Within r²SCAN, Zr2TiCu [P4/mmm] is found to have a ΔHf of -0.1 eV per atom.
LaCu2GaGe [I4mm] was studied in PET-OMAD-S (machine-learned potential), where its mean atomic volume equals 18 Å³/atom.
Within HSE, Ti4CuAgAl6 [C2/m] is found to have a ΔHf of -0.4 eV per atom.
Within GGA-PBEsol, NaAg2GaCl6 [R3] is found to have a static relative permittivity of 10.
Within HSE, ordered Si0.75Ge0.25O2 [P1] is found to have a D_calc of 2.389 g/cm³, a ⟨dNN⟩ of 1.621 Å, an a-axis length of 5.058 Å, a b-axis lattice constant of 6.734 Å, a cell length c of 6.747 Å and a mean bond length at the Si site for 4-fold coordination of 1.613 Å.
Within r²SCAN+D3(BJ), Au4Se4BrCl3 [P1] is found to have a hole effective mass (harmonic mean over directions) of 1.522 m₀, a maximum zone-centre phonon frequency ω_max of the modelled cell of 344.3 cm⁻¹ and an energy relative to the composition-weighted average of AuSeCl and AuSeBr in their P-1 forms of 0.575 meV per atom.
CuCdAlS3 [Cm] was studied in optB88-vdW, where its CBM effective mass equals 0.17 m₀.
sodium tetrafluorobromate [I-4] was studied in GGA-PBEsol (remark: doubtful), where its hole effective mass (harmonic mean over directions) equals 5.982 m₀.
CaZn3Ga [I4mm] was studied in GGA-PBEsol, where its ΔHf equals -0.3 eV per atom.
ordered Hf0.5Zr0.5O2 [I-4m2] (at a pressure of 7.5 GPa) was studied in GGA-PBEsol, where its computed lowest direct bandgap equals 4.304 eV.
Within r²SCAN, Li2AgSn [F-43m] is found to have a ΔHf of -0.4 eV per atom.
Ge3C [P3m1] ((10-10)-plane biaxial strain: -2.4%) was studied in TASK, where its N(E) within ~0.2 eV of EF equals 0.095 states/eV per atom.
ordered Cd0.75Zn0.25S [P-43m] was studied in AM05, where its mean atomic volume equals 23 Å³/atom.
BaBi2Te4 [R-3m] was studied in DFT-LDA, where its mean atomic volume equals 35 Å³/atom.
Fr2CdH4 [I4/mmm] was studied in GGA-PBEsol, where its ΔHf equals -0.1 eV per atom.
Within Stillinger-Weber (force field), CdZnSeTe [P3m1] (-1.5% biaxial strain in the (0001) plane) is found to have a mean atomic volume of 27 Å³/atom.
Within MACE-MPA-0+D3(BJ) (machine-learned potential), Mo2SSe2Te [R3m] (-1.2% biaxial strain in the (0001) plane) is found to have a mean atomic volume of 20 Å³/atom.
Within HSE, CaCuMnGe2 [I-4m2] (remark: without LO-TO splitting) is found to have a highest-frequency Γ mode without LO–TO splitting of 240 cm⁻¹.
CdAlGaSe3Te [P1] ((100)-plane biaxial strain: +1.5%) was studied in HSE, where its computed lowest direct bandgap equals 2.473 eV.
Within rev-vdW-DF2, ζ′-Au5Sn (at a pressure of 5 GPa) is found to have a N(E) within ~0.2 eV of EF of 0.273 states/eV per atom.
Within PBEsol+D3(BJ), BaBi2O6 [P-31m] is found to have a ΔHf of -1.4 eV per atom.
ScRuPtSn [I-4m2] was studied in r²SCAN, where its mean atomic volume equals 17 Å³/atom.
Rb3OI [Pm-3m] was studied in N12, where its elastic stiffness coefficient c44 equals 9.93 GPa, its VRH Poisson's ratio equals 0.226, its longitudinal sound velocity vl (polycrystalline) equals 2.856 km s⁻¹, its polycrystalline transverse sound velocity equals 1.699 km s⁻¹ and its Debye temperature derived from elastic moduli equals 171.2 K.
Within GGA-PBEsol, MgCd2S3 [P3m1] ((0001)-plane biaxial strain: +2.4%) (remark: without LO-TO splitting) is found to have a highest-frequency Γ mode without LO–TO splitting of 346 cm⁻¹.
Within GGA-PBEsol, CaYZn [I4mm] is found to have a N(E) within ~0.2 eV of EF of 1.117 states/eV per atom, a Fermi-surface average of vF of 2.119 10⁵ m/s, a GH of 22.91 GPa, a Young's modulus (Voigt–Reuss–Hill average) of 57.11 GPa, an elastic stiffness coefficient c11 of 62.46 GPa and an elastic stiffness coefficient c12 of 26.74 GPa.
GaAlB2N4 [Cm] ((100)-plane biaxial strain: -2.4%) was studied in GGA-PBEsol, where its computed Eg equals 3.6 eV.
Y3ZnIn2 [P4/mmm] was studied in WC, where its N(E) within ~0.4 eV of EF equals 0.635 states/eV per atom.
Cd3Hg3S4Se2 [P3m1] was studied in GGA-PBEsol, where its elastic stiffness coefficient c44 equals 13.40 GPa, its VRH Poisson's ratio equals 0.376, its longitudinal sound velocity vl (polycrystalline) equals 3.459 km s⁻¹, its polycrystalline transverse sound velocity equals 1.543 km s⁻¹ and its Debye temperature derived from elastic moduli equals 174.6 K.
2H-AuAlO2 [P63/mmc] was studied in HISS, where its computed Eg equals 2.6 eV.
NiAg7 [Fm-3m] was studied in GGA-PBEsol, where its ΔHf equals 0.1 eV per atom.
Within SevenNet-0 (machine-learned potential), Sc2HfO [P63/mmc] (remark: doubtful: it relaxed to a cell whose proportions differ from the given one's by over 8%) is found to have a mean atomic volume of 18 Å³/atom.
Within HSE06+D3, zirconium tetrabromide [P2/c] is found to have a mean bond length at the Zr site for 6-fold coordination of 2.648 Å.